First-principles data

IrAlNb6 [Pm-3] was studied in GGA-PBEsol, where its bulk modulus equals 204 GPa.
the (100) ordered Sn0.25Si0.25Ge0.5 surface [Pmn2_1] (H-terminated 4.1 Å slab) was studied in GGA-PBEsol, where its centre-to-centre vertical distance between the film's highest and lowest atoms other than hydrogen equals 2.159 Å and its minimum interatomic distance excluding H atoms equals 2.380 Å.
Within LAK, a sheet of MoTe4Br [P-1] (2 layers) is found to have an ionization potential (IP) of 5.04 eV.
Within GGA-PBE, a sheet of ZrS2 is found to have an ionization potential (IP) of 6.38 eV.
Within GGA-PBEsol, a (010)-oriented surface of aluminium oxide (Al2O3) [Pbcn] (t_film = 7.2 Å) is found to have an electron affinity of 3.97 eV. Experiment gives Al2O3 (phase not stated) an electron affinity of 1.92 eV.
Within GGA-PBEsol, HfCe3O8 [Pm-3m] is found to have a cell volume per atom of 12.4 Å^3/atom.
Within DFT-LDA, PtPdSe2S2 [P21/c] is found to have a hole effective mass (harmonic mean over directions) of 0.528 m_e.
Within GGA-PBEsol, NbVC2 [P-6m2] is found to have a unit cell dimension a of 2.932 Å and a c-axis lattice parameter of 5.490 Å.
The (001) surface of monoclinic HfO2 [P21/c] (5.2 Å film) was studied in GGA-PBE (remark: doubtful: the cells may differ in a second way, such as a distortion that only some of them made, so their differences needn't come from the stated change), where its electron affinity equals 2.72 eV. In experiments on HfO2 (phase not stated), the electron affinity is 2.5 eV.
Bi(Se) (next to 3 Mo) in Mo3WS5Se3 [Pm] (site fraction 1/6) was studied in r2SCAN+D3(BJ)-ATM (remark: doubtful: the moment doesn't fit the electron count, so bands are partly filled on this k-mesh), where its calculated largest gap near E_F equals 0.742 eV and its calculated E_LUMO − E_HOMO equals 0.000 eV.
An isolated sheet of graphite (carbon) [P6_3/mmc] (layer count 2) was studied in rev-vdW-DF2, where its average nearest-neighbor distance ⟨d_NN⟩ equals 1.423 Å, its vertical height h between the lowest and highest atoms equals 3.345 Å and its mean interlayer d-spacing equals 3.344 Å.
Within GGA-PBE, a (110) film of BaCl2 (about 10 Å thick, with Ca for the outermost Ba) is found to have an average nearest-neighbor distance ⟨d_NN⟩ of 2.877 Å, a vertical height h between the lowest and highest atoms of 7.541 Å and a nearest-neighbor distance between a substituted site and the rest of the film of 2.710 Å.
Ta(V) in CoFeVGe [F-43m] (site fraction 1/8) was studied in GGA-PBE (remark: doubtful: the average over energy may be far from the value at the Fermi level itself, and can even change the other way), where its spin polarization near E_F equals 52.84 %.
Within GGA-PBE, a (110)-oriented surface of chromatite (calcium chromate(VI)) (t_film = 10.4 Å) (remark: doubtful) is found to have a calculated band gap E_g of 2.16 eV.
Cd5HgS3Se3 [Pm] was studied in revPBE+D3(BJ), where its hole effective mass (harmonic mean over directions) equals 0.199 m_e.
Within GGA-PBE, the (100) Ti2ZrHfN4 surface [I4/mmm] (t_film = 8.8 Å) is found to have a density of states N(E) averaged over approximately E_F ± 0.2 eV of 0.471 states/eV per atom.
Within GGA-PBEsol, Ga(Si) in CrB-type calcium monosilicide (6.25% Ga doping) is found to have a unit cell dimension a of 4.479 Å, a unit cell dimension b of 10.67 Å, a c-axis lattice parameter of 3.891 Å, a mean dopant–neighbour distance over the 2 closest atoms of 2.502 Å and a change in cell volume per atom of 0.724 %.
Within GGA-PBEsol, RuIr3Se8 [R-3] is found to have a ΔE_f of -0.34 eV atom⁻¹.
Within HSE, ordered Mg0.5Zn0.5O [P3m1] is found to have a calculated band gap E_g of 3.50 eV. In experiments on Mg0.5Zn0.5O (alloy), the band gap is 4.5 eV (film).
CdBrCl [Cm] was studied in PET-MAD-S 1.6+D3(BJ) (machine-learned potential), where its largest normal-mode wavenumber at the simulation cell's Brillouin-zone center equals 216.2 1/cm and its CdCl2–CdBr2 mixing energy (R-3m endmembers as reference) equals 3.327 meV atom⁻¹.
A (110) thin film of AlTa (~12 Å thick ({100} of the parent cubic lattice)) was studied in GGA-PBE, where its calculated band gap E_g equals 0.00 eV.
Cl(Se) in ordered Sb2Se0.5Te2.5 [P2/m] (site fraction 1/4) was studied in PBEsol+D3 (remark: doubtful: it includes the strain energy of another functional's geometry), where its substitution energy equals -0.41 eV.
Within SevenNet-0 (machine-learned potential), the (11-20) ZrAl surface [P-6m2] (t_film = 10.8 Å) is found to have an E_surf of 1.39 J/m².
A neutral Pb-on-Ba antisite in Ba2CaPbNb4O12 [Fmmm] (40-atom cell, from the pure elements) was studied in PET-OMAD-S (machine-learned potential), where its formation enthalpy equals 4.32 eV.
Ca3CoTiO6 [R-3c] was studied in CHGNet 0.3.0 (machine-learned potential), where its cell volume per atom equals 12.3 Å^3/atom.
Li(i)[0] in zinc-blende gallium(III) arsenide [F-43m] (gallium-rich, 32 atoms/cell) was studied in SevenNet-l3i5 (machine-learned potential), where its formation enthalpy equals -0.32 eV.
Within GGA-PBEsol, MgSr3Se4 [Pm-3m] is found to have an average electron effective mass of 0.13 m_e.
Within PET-OMAD-S (machine-learned potential), the (11-20) Ti2Hf2C3N surface [R-3m] (t_film = 6.3 Å) is found to have an E_surf of 3.32 J/m².
Within GGA-PBEsol, the (001) B27 iron monoboride surface (t_film = 5.9 Å) is found to have an E_surf of 3.23 J/m².
Within PET-OMAD-S (machine-learned potential), In2Ga2AlP5 [R3m] is found to have a C44 of 31.51 GPa, an isotropic Poisson ratio (VRH) of 0.285, a Vickers hardness (empirical model) of 5.490 GPa, a longitudinal wave speed c_L in a polycrystal of 5.426 km/s, a transverse acoustic velocity v_T in polycrystalline form of 2.975 km/s and an elastic-constant Debye temperature T_D of 351.0 K.
hafnium trisulphide (HfS3) [P2_1/m] was studied in GLLB-SC, where its calculated band gap E_g equals 1.99 eV. In experiments on it, the optical gap is 2.8 eV (ZrSe3 type, optical absorption).
Within WC, a (11-20)-oriented surface of yttrium monoaluminate (YAlO3) [R-3c] (t_film = 5.3 Å) is found to have an electron affinity of 2.09 eV.